Relaxed structures from a DFT study of interstitial Na at the Zn core of the 30° Shockley partial in ZnTe (F-43m)

They can include metastable forms and reference structures, such as a clean host or a free molecule. Learned potentials proposed many of the starting structures, and made any amorphous part.

The defect in the perfect supercell (NaTe288Zn288, charge -1), relaxed in r2SCAN:
577
Lattice="22.469 -21.184 0 22.469 21.184 0 0 0 17.2967" pbc="T T T"
Te 22.48 -18.532 0.001
Zn 24.977 -17.65 0
Te 17.477 -14.996 0
Te 24.968 -15.003 0
Zn 19.977 -14.115 0
Zn 27.465 -14.125 0
Te 12.483 -11.468 -0.001
Te 19.972 -11.47 -0.001
Te 27.461 -11.477 0
Zn 14.98 -10.586 -0.001
Zn 22.469 -10.59 0
Zn 29.957 -10.6 0.001
Te 29.953 -7.95 0.001
Te 14.979 -7.941 0
Te 22.465 -7.943 -0.002
Zn 9.986 -7.058 -0.001
Zn 17.475 -7.059 -0.001
Zn 24.96 -7.062 0
Zn 32.448 -7.08 0.009
Te 9.987 -4.412 -0.001
Te 17.474 -4.412 -0.001
Te 24.959 -4.414 0.001
Te 32.431 -4.425 0.005
Te 39.963 -4.426 0.016
Zn 4.998 -3.528 -0.002
Zn 12.483 -3.53 -0.001
Zn 19.97 -3.532 0
Zn 27.452 -3.531 0.003
Te 5 -0.881 -0.001
Te 12.484 -0.884 -0.001
Te 19.97 -0.885 0
Te 27.451 -0.883 0.001
Te 42.476 -0.886 0.021
Zn 0.035 0.006 0.009
Zn 22.463 0 0
Zn 29.937 0.013 0.003
Te 7.494 2.647 -0.001
Te 14.98 2.644 0
Te 22.466 2.647 0
Te 29.95 2.655 0.002
Te 37.45 2.674 0.003
Zn 9.99 3.526 0
Zn 17.477 3.523 -0.001
Zn 24.96 3.532 0
Zn 32.436 3.549 0.003
Zn 39.959 3.546 0.008
Te 9.987 6.173 0
Te 17.477 6.171 0.001
Te 24.964 6.179 -0.001
Te 32.451 6.191 0.002
Zn 12.484 7.049 0.001
Zn 19.973 7.055 0
Zn 27.457 7.066 0
Zn 34.949 7.072 0.003
Te 12.483 9.698 0.001
Te 19.976 9.704 0.001
Te 27.462 9.712 0
Zn 14.986 10.555 0.01
Zn 22.471 10.589 0.001
Zn 29.957 10.597 0
Te 14.993 13.207 0.022
Te 22.474 13.238 0.001
Te 29.959 13.243 0.001
Zn 17.49 14.102 0
Zn 24.971 14.121 0
Te 24.971 16.77 0
Zn 19.996 17.646 0.002
Zn 34.917 -3.573 0.058
Te 34.878 -0.831 0.116
Zn 37.473 0.046 0.053
Zn 21.232 -17.647 2.162
Te 21.221 -15.002 2.162
Te 28.713 -15.006 2.162
Zn 16.23 -14.113 2.165
Zn 23.72 -14.122 2.162
Te 16.228 -11.469 2.162
Te 23.717 -11.475 2.161
Te 31.207 -11.479 2.163
Zn 11.233 -10.585 2.161
Zn 18.725 -10.587 2.161
Zn 26.213 -10.594 2.162
Te 33.702 -7.953 2.166
Te 11.234 -7.94 2.161
Te 18.722 -7.941 2.162
Te 26.208 -7.946 2.163
Zn 13.731 -7.059 2.162
Zn 21.219 -7.061 2.161
Zn 28.702 -7.067 2.163
Zn 36.197 -7.083 2.172
Te 6.243 -4.411 2.161
Te 13.731 -4.413 2.161
Te 21.217 -4.414 2.162
Te 28.698 -4.417 2.166
Te 36.211 -4.427 2.182
Zn 8.74 -3.531 2.16
Zn 16.227 -3.531 2.161
Zn 23.711 -3.531 2.163
Zn 31.189 -3.539 2.177
Zn 38.707 -3.536 2.172
Te 1.266 -0.884 2.169
Te 8.742 -0.884 2.16
Te 16.227 -0.884 2.16
Te 23.71 -0.884 2.162
Te 31.167 -0.886 2.175
Te 38.71 -0.886 2.178
Zn 3.761 0.003 2.164
Zn 11.238 -0.003 2.162
Zn 18.722 -0.003 2.161
Zn 26.202 0.002 2.163
Zn 41.209 0.01 2.171
Te 3.752 2.65 2.162
Te 11.237 2.645 2.162
Te 18.725 2.644 2.161
Te 26.208 2.649 2.162
Te 33.692 2.688 2.176
Te 41.2 2.653 2.164
Zn 6.249 3.53 2.161
Zn 13.733 3.525 2.162
Zn 21.219 3.529 2.162
Zn 28.7 3.538 2.167
Zn 36.201 3.549 2.176
Te 13.733 6.173 2.163
Te 21.221 6.176 2.162
Te 28.706 6.183 2.163
Te 36.199 6.191 2.165
Zn 16.232 7.046 2.166
Zn 8.74 7.056 2.162
Zn 23.715 7.061 2.161
Zn 31.198 7.072 2.164
Te 16.236 9.693 2.171
Te 23.719 9.708 2.162
Te 31.205 9.717 2.162
Zn 11.234 10.578 2.163
Zn 18.731 10.581 2.165
Zn 26.214 10.593 2.162
Te 18.732 13.231 2.165
Te 26.216 13.24 2.163
Zn 21.229 14.117 2.164
Zn 28.712 14.126 2.161
Te 21.231 16.767 2.167
Zn 23.729 17.652 2.164
Zn 33.608 0.068 2.307
Te 22.475 -18.534 4.324
Zn 24.973 -17.651 4.324
Te 17.476 -15.002 4.325
Te 24.967 -15.004 4.324
Zn 19.974 -14.119 4.325
Zn 27.464 -14.123 4.323
Te 12.48 -11.467 4.324
Te 19.972 -11.473 4.323
Te 27.462 -11.475 4.324
Zn 14.978 -10.587 4.324
Zn 22.469 -10.592 4.323
Zn 29.958 -10.596 4.325
Te 14.978 -7.941 4.324
Te 22.466 -7.945 4.323
Te 29.954 -7.946 4.325
Zn 9.987 -7.057 4.324
Zn 17.474 -7.059 4.323
Zn 24.961 -7.063 4.325
Zn 32.449 -7.071 4.328
Te 9.988 -4.411 4.322
Te 17.474 -4.413 4.324
Te 24.958 -4.415 4.326
Te 32.45 -4.419 4.328
Te 39.953 -4.419 4.329
Zn 5 -3.529 4.324
Zn 12.484 -3.531 4.323
Zn 19.969 -3.533 4.324
Zn 27.45 -3.531 4.329
Zn 34.942 -3.54 4.337
Te 5.002 -0.882 4.325
Te 12.485 -0.885 4.323
Te 19.968 -0.886 4.324
Te 27.442 -0.883 4.329
Te 34.958 -0.887 4.347
Te 42.452 -0.883 4.326
Zn 0.013 0.003 4.325
Zn 7.498 0 4.323
Zn 14.98 -0.002 4.322
Zn 22.461 0 4.322
Zn 29.927 0.008 4.341
Zn 37.454 0.013 4.335
Te 7.494 2.647 4.323
Te 14.981 2.645 4.324
Te 22.466 2.647 4.324
Te 29.949 2.654 4.329
Te 37.45 2.655 4.328
Zn 9.99 3.527 4.324
Zn 17.478 3.522 4.324
Zn 24.959 3.533 4.324
Zn 39.951 3.538 4.327
Zn 32.435 3.558 4.341
Te 9.989 6.175 4.324
Te 17.48 6.169 4.327
Te 24.962 6.179 4.323
Te 32.447 6.198 4.329
Zn 12.484 7.055 4.324
Zn 19.974 7.056 4.325
Zn 27.456 7.066 4.324
Zn 34.947 7.073 4.327
Te 12.485 9.705 4.325
Te 19.977 9.704 4.327
Te 27.462 9.712 4.324
Zn 14.982 10.579 4.326
Zn 22.473 10.588 4.325
Zn 29.956 10.601 4.322
Te 14.985 13.23 4.329
Te 22.475 13.237 4.325
Te 29.959 13.246 4.324
Zn 17.482 14.113 4.325
Zn 24.971 14.123 4.324
Te 24.973 16.77 4.326
Zn 19.982 17.653 4.326
Zn 21.228 -17.649 6.485
Te 21.223 -15.003 6.486
Te 28.712 -15.006 6.485
Zn 16.227 -14.116 6.486
Zn 23.721 -14.122 6.486
Te 16.227 -11.471 6.485
Te 23.717 -11.475 6.485
Te 31.208 -11.479 6.486
Zn 11.232 -10.584 6.485
Zn 18.724 -10.589 6.484
Zn 26.213 -10.593 6.486
Te 11.234 -7.939 6.486
Te 18.721 -7.942 6.486
Te 26.21 -7.944 6.487
Te 33.703 -7.949 6.486
Zn 13.731 -7.059 6.486
Zn 21.217 -7.062 6.484
Zn 28.705 -7.063 6.487
Zn 36.2 -7.072 6.487
Te 6.246 -4.412 6.486
Te 13.73 -4.413 6.486
Te 21.215 -4.415 6.487
Te 28.704 -4.414 6.488
Te 36.204 -4.419 6.489
Zn 8.742 -3.529 6.485
Zn 16.226 -3.531 6.485
Zn 23.709 -3.531 6.487
Zn 31.195 -3.53 6.487
Zn 38.7 -3.532 6.486
Te 1.256 -0.882 6.485
Te 8.743 -0.883 6.485
Te 16.227 -0.884 6.484
Te 23.702 -0.884 6.486
Te 31.197 -0.882 6.487
Te 38.704 -0.883 6.487
Zn 3.754 0.002 6.485
Zn 11.239 -0.001 6.485
Zn 18.723 -0.004 6.486
Zn 26.191 0.004 6.486
Zn 33.687 0.012 6.485
Zn 41.203 0.004 6.485
Te 3.75 2.649 6.485
Te 11.239 2.646 6.485
Te 18.726 2.642 6.486
Te 26.204 2.65 6.487
Te 33.698 2.657 6.487
Te 41.198 2.65 6.486
Zn 6.247 3.53 6.484
Zn 13.734 3.528 6.485
Zn 21.22 3.528 6.487
Zn 28.696 3.539 6.488
Zn 36.195 3.543 6.486
Te 13.733 6.176 6.485
Te 21.222 6.175 6.486
Te 28.704 6.184 6.486
Te 36.197 6.187 6.487
Zn 8.74 7.056 6.485
Zn 16.23 7.052 6.486
Zn 23.716 7.06 6.486
Zn 31.194 7.081 6.486
Te 16.232 9.7 6.486
Te 23.721 9.707 6.487
Te 31.202 9.724 6.486
Zn 11.234 10.584 6.487
Zn 18.728 10.585 6.487
Zn 26.215 10.593 6.487
Te 18.731 13.234 6.486
Te 26.217 13.24 6.486
Zn 21.228 14.12 6.486
Zn 28.712 14.125 6.487
Te 21.228 16.768 6.486
Zn 23.726 17.654 6.486
Te 22.474 -18.534 8.646
Zn 24.972 -17.652 8.647
Te 17.476 -15 8.647
Te 24.969 -15.005 8.648
Zn 19.975 -14.118 8.646
Zn 27.466 -14.123 8.648
Te 12.482 -11.466 8.647
Te 19.972 -11.472 8.646
Te 27.462 -11.475 8.648
Zn 14.979 -10.586 8.646
Zn 22.469 -10.59 8.646
Zn 29.959 -10.598 8.647
Te 14.979 -7.94 8.648
Te 22.465 -7.944 8.647
Te 29.956 -7.948 8.648
Zn 9.987 -7.057 8.648
Zn 17.475 -7.059 8.648
Zn 24.96 -7.062 8.648
Zn 32.45 -7.069 8.645
Te 9.988 -4.411 8.647
Te 17.473 -4.412 8.648
Te 24.958 -4.414 8.648
Te 32.451 -4.417 8.646
Te 39.953 -4.419 8.644
Zn 5 -3.529 8.647
Zn 12.484 -3.529 8.647
Zn 19.968 -3.532 8.648
Zn 27.45 -3.53 8.646
Zn 34.941 -3.537 8.64
Te 5.002 -0.882 8.645
Te 12.485 -0.883 8.647
Te 19.968 -0.885 8.649
Te 27.442 -0.881 8.645
Te 34.956 -0.885 8.626
Te 42.452 -0.883 8.644
Zn 0.012 0.003 8.646
Zn 7.497 0.001 8.646
Zn 14.98 -0.002 8.645
Zn 22.46 0.001 8.649
Zn 29.927 0.009 8.634
Zn 37.452 0.013 8.638
Te 7.494 2.648 8.646
Te 14.98 2.645 8.647
Te 29.951 2.655 8.646
Te 37.45 2.655 8.645
Zn 9.991 3.528 8.646
Zn 17.477 3.523 8.647
Zn 24.959 3.533 8.65
Zn 39.95 3.54 8.644
Zn 32.437 3.561 8.634
Te 9.989 6.176 8.647
Te 17.479 6.17 8.646
Te 24.964 6.18 8.649
Te 32.448 6.2 8.644
Zn 12.485 7.055 8.647
Zn 19.974 7.055 8.647
Zn 27.458 7.066 8.649
Zn 34.948 7.074 8.646
Te 12.485 9.704 8.648
Te 19.978 9.703 8.647
Te 27.462 9.712 8.649
Zn 14.982 10.579 8.646
Zn 22.473 10.589 8.648
Zn 29.956 10.601 8.65
Te 14.985 13.23 8.645
Te 22.475 13.237 8.647
Te 29.959 13.246 8.65
Zn 17.481 14.114 8.645
Zn 24.971 14.122 8.647
Te 24.973 16.769 8.646
Zn 19.983 17.652 8.646
Te 22.465 2.648 8.65
Zn 33.611 0.068 10.671
Zn 21.232 -17.647 10.808
Te 21.222 -15.002 10.809
Te 28.713 -15.006 10.809
Zn 16.229 -14.113 10.808
Zn 23.721 -14.122 10.808
Te 16.229 -11.468 10.808
Te 23.716 -11.475 10.807
Te 31.207 -11.479 10.809
Zn 11.233 -10.585 10.809
Zn 18.726 -10.587 10.808
Zn 26.212 -10.594 10.808
Te 33.702 -7.952 10.807
Te 11.234 -7.939 10.81
Te 18.722 -7.941 10.81
Te 26.208 -7.946 10.81
Zn 13.731 -7.058 10.81
Zn 21.218 -7.061 10.809
Zn 28.702 -7.066 10.807
Zn 36.197 -7.082 10.801
Te 6.245 -4.411 10.809
Te 13.73 -4.412 10.81
Te 21.217 -4.414 10.81
Te 28.7 -4.416 10.808
Te 36.211 -4.426 10.793
Zn 8.741 -3.529 10.809
Zn 16.226 -3.529 10.81
Zn 23.711 -3.531 10.81
Zn 31.192 -3.537 10.798
Zn 38.708 -3.537 10.8
Te 1.266 -0.884 10.801
Te 8.742 -0.882 10.809
Te 16.226 -0.882 10.809
Te 23.709 -0.883 10.81
Te 31.168 -0.884 10.799
Te 38.711 -0.887 10.793
Zn 3.761 0.003 10.807
Zn 11.238 -0.001 10.809
Zn 18.721 -0.002 10.811
Zn 26.2 0.003 10.81
Zn 41.21 0.012 10.8
Te 3.752 2.649 10.808
Te 11.237 2.646 10.809
Te 18.725 2.645 10.811
Te 26.209 2.65 10.812
Te 33.693 2.688 10.799
Te 41.2 2.654 10.806
Zn 6.248 3.531 10.808
Zn 13.733 3.525 10.809
Zn 21.218 3.531 10.812
Zn 28.701 3.538 10.807
Zn 36.202 3.549 10.798
Te 13.732 6.173 10.808
Te 21.221 6.178 10.811
Te 28.707 6.184 10.811
Te 36.199 6.191 10.809
Zn 16.231 7.044 10.808
Zn 8.741 7.056 10.809
Zn 23.716 7.061 10.81
Zn 31.199 7.074 10.809
Te 16.237 9.692 10.802
Te 23.719 9.709 10.811
Te 31.205 9.718 10.811
Zn 11.235 10.579 10.81
Zn 18.73 10.581 10.808
Zn 26.214 10.594 10.811
Te 18.732 13.232 10.805
Te 26.217 13.241 10.81
Zn 21.23 14.117 10.808
Zn 28.712 14.127 10.812
Te 21.232 16.766 10.806
Zn 23.73 17.652 10.808
Zn 34.921 -3.585 12.924
Te 42.476 -0.887 12.949
Te 34.882 -0.837 12.853
Zn 37.477 0.046 12.921
Te 22.479 -18.532 12.97
Zn 24.976 -17.649 12.969
Te 17.479 -14.995 12.971
Te 24.967 -15.003 12.971
Zn 19.979 -14.114 12.97
Zn 27.464 -14.124 12.971
Te 12.483 -11.467 12.971
Te 19.974 -11.469 12.971
Te 27.459 -11.477 12.971
Zn 14.981 -10.586 12.97
Zn 22.471 -10.589 12.97
Zn 29.955 -10.601 12.97
Te 29.95 -7.951 12.97
Te 14.977 -7.941 12.972
Te 22.467 -7.943 12.971
Zn 9.987 -7.058 12.972
Zn 17.473 -7.058 12.971
Zn 24.962 -7.061 12.973
Zn 32.445 -7.082 12.963
Te 9.987 -4.411 12.972
Te 17.473 -4.412 12.972
Te 24.96 -4.414 12.972
Te 32.432 -4.426 12.97
Te 39.962 -4.425 12.957
Zn 5 -3.53 12.972
Zn 12.483 -3.53 12.972
Zn 19.969 -3.532 12.972
Zn 27.453 -3.531 12.971
Te 5 -0.883 12.972
Te 12.484 -0.883 12.972
Te 19.969 -0.885 12.972
Te 27.45 -0.883 12.972
Zn 0.036 0.006 12.962
Zn 7.495 0 12.971
Zn 14.979 -0.002 12.971
Zn 22.463 0 12.972
Zn 29.936 0.012 12.97
Te 7.493 2.647 12.971
Te 14.98 2.645 12.972
Te 22.467 2.647 12.973
Te 29.951 2.655 12.973
Te 37.452 2.674 12.969
Zn 9.989 3.525 12.971
Zn 17.476 3.524 12.972
Zn 24.959 3.534 12.973
Zn 32.438 3.55 12.971
Zn 39.96 3.547 12.962
Te 9.987 6.173 12.972
Te 17.478 6.172 12.973
Te 24.964 6.18 12.973
Te 32.451 6.192 12.972
Zn 12.483 7.048 12.971
Zn 19.973 7.056 12.973
Zn 27.458 7.066 12.973
Zn 34.948 7.073 12.97
Te 12.484 9.697 12.971
Te 19.975 9.705 12.972
Te 27.462 9.713 12.973
Zn 14.988 10.554 12.963
Zn 22.471 10.589 12.973
Zn 29.957 10.599 12.973
Te 14.996 13.206 12.95
Te 22.474 13.238 12.971
Te 29.96 13.244 12.973
Zn 17.491 14.103 12.969
Zn 24.971 14.123 12.972
Te 24.971 16.771 12.972
Zn 19.996 17.645 12.97
Zn 21.249 -17.631 15.134
Te 21.229 -14.991 15.134
Te 28.708 -15.01 15.134
Zn 16.232 -14.112 15.133
Zn 23.727 -14.113 15.134
Te 16.229 -11.468 15.133
Te 23.719 -11.468 15.134
Te 31.197 -11.489 15.133
Zn 11.234 -10.587 15.133
Zn 18.726 -10.586 15.133
Zn 26.215 -10.592 15.134
Te 33.679 -7.976 15.134
Te 11.234 -7.941 15.134
Te 18.721 -7.941 15.133
Te 26.21 -7.944 15.136
Zn 36.202 -7.249 15.133
Zn 13.731 -7.059 15.135
Zn 21.218 -7.061 15.133
Zn 28.705 -7.067 15.134
Te 36.202 -4.565 15.14
Te 6.244 -4.413 15.134
Te 13.73 -4.412 15.134
Te 21.217 -4.414 15.134
Te 28.7 -4.417 15.136
Zn 38.761 -3.572 15.136
Zn 8.74 -3.529 15.134
Zn 16.226 -3.53 15.134
Zn 23.711 -3.531 15.135
Zn 31.189 -3.537 15.135
Na 36.201 -1.769 15.135
Te 1.26 -0.882 15.134
Te 8.742 -0.883 15.133
Te 16.227 -0.883 15.133
Te 23.71 -0.883 15.135
Te 31.182 -0.886 15.135
Te 38.837 -0.831 15.136
Zn 3.757 0.002 15.134
Zn 11.238 -0.002 15.133
Zn 18.723 -0.003 15.134
Zn 26.202 0.002 15.135
Zn 33.639 0.047 15.127
Zn 41.371 0.062 15.132
Te 3.749 2.649 15.133
Te 11.237 2.645 15.134
Te 18.724 2.644 15.134
Te 26.208 2.649 15.134
Te 33.699 2.675 15.136
Te 41.214 2.682 15.134
Zn 6.246 3.527 15.133
Zn 13.733 3.525 15.134
Zn 21.219 3.528 15.134
Zn 28.699 3.539 15.135
Zn 36.2 3.553 15.133
Te 13.732 6.172 15.134
Te 21.221 6.176 15.135
Te 28.707 6.183 15.135
Te 36.2 6.193 15.134
Zn 8.736 7.047 15.134
Zn 16.23 7.048 15.135
Zn 23.716 7.062 15.134
Zn 31.2 7.072 15.135
Te 16.232 9.697 15.136
Te 23.718 9.709 15.135
Te 31.206 9.716 15.134
Zn 11.223 10.556 15.134
Zn 18.728 10.579 15.135
Zn 26.214 10.594 15.135
Te 18.732 13.231 15.134
Te 26.217 13.241 15.134
Zn 21.231 14.116 15.134
Zn 28.713 14.125 15.135
Te 21.231 16.767 15.134
Zn 23.73 17.654 15.134
Zn 7.496 0 17.295
Zn 14.98 -0.003 17.295
